Calculated properties

At the GGA-PBE level, Zn2SnGeN4 [Pc] shows a directionally averaged hole effective mass (harmonic mean) of 0.273 mₑ.
At the LDA level, CuGaS2 [R-3m] (-1.5% biaxial strain in the (0001) plane) shows a mean density of states in a window of roughly ±0.2 eV centred on EF of 0.369 states/eV per atom, a mean Fermi speed of 4.268 10⁵ m/s, a total energy per atom referenced to zero strain of 3.998 meV per atom and an average in-plane stress (tensile positive) of -2.981 GPa.
At the GGA-PBE level, Al1 N4 Y3 [C2/m] shows a calculated band gap of 0.52 eV.
At the PET-MAD-S 1.6 (machine-learned potential) level, Cd4 Hg3 Se1 Te6 [R3m] shows a lowest zone-center optical phonon frequency (negative if imaginary) of 12.13 cm-1.